First-principles data

With r2SCAN, we obtain for a neutral Va_Pt center in Cu3Au-type Pt3Sn a vacancy-induced change in total magnetic moment of 0.00 μ_B.
With r2SCAN+rVV10, we obtain for Cd6GdHg4LiSe6Te6 (#1) a shear modulus of elasticity of 10 GPa and a Young's modulus (Y) of 29 GPa.
With r2SCAN+rVV10, we obtain for BiHg2K12Te5 (#160) a density ρ of 3.43 g/cm3, a signed distance to the hull of all other phases (positive above) of 14 meV per atom and a cohesive energy of 2.37 eV/atom.
With the study of a defect (r2SCAN+rVV10, against HSE06's band edges, with one trapped carrier's self-interaction removed), we obtain for a Sb_Te center in tellurite (O2Te) a formation energy of the defect with the Fermi level at mid-gap, under growth conditions that favour it of 0.86 eV.